Computed values

Nb (Im-3m) by PBE -> electronic DOS in a window of about ±0.2 eV centered on the Fermi energy 1.452 states/eV per atom, mean Fermi velocity ⟨v<sub>F</sub>⟩ 5.826 10⁵ m/s
CsMn<sub>2</sub>P<sub>2</sub> (I4/mmm), (101) slab, 7.3 Å thick layer by revPBE -> electronic DOS in a window of about ±0.2 eV centered on the Fermi energy 0.415 states/eV per atom, spin polarization near the Fermi level -49.42 %, largest local magnetic moment (spin contribution) 3.119 μ_B
PdAu<sub>4</sub> (C2/m) by PBEsol -> electronic DOS in a window of about ±0.2 eV centered on the Fermi energy 0.328 states/eV per atom
germanium by PBE (remark: doubtful) -> electronic DOS in a window of about ±0.2 eV centered on the Fermi energy 0.016 states/eV per atom
IrTe2 (P-3m1) by PBE -> electronic DOS in a window of about ±0.2 eV centered on the Fermi energy 0.590 states/eV per atom, mean Fermi velocity ⟨v<sub>F</sub>⟩ 5.786 10⁵ m/s
Pt<sub>2</sub>CuZn (Fm-3m), (110) slab, 6.4 Å thick layer by PBEsol -> electronic DOS in a window of about ±0.2 eV centered on the Fermi energy 0.520 states/eV per atom
Ni<sub>2</sub>Cu<sub>3</sub>, (001)-oriented slab, around 12 Å thick, {110} surface in the parent cubic setting, substitutional Au on the outermost Cu sites by PBEsol (remark: doubtful) -> electronic DOS in a window of about ±0.2 eV centered on the Fermi energy 0.872 states/eV per atom
nickel, (111)-oriented slab, thickness ≈ 14 Å by AM05 -> electronic DOS in a window of about ±0.2 eV centered on the Fermi energy 1.651 states/eV per atom, spin polarization near the Fermi level -79.61 %, largest local magnetic moment (spin contribution) 0.714 μ_B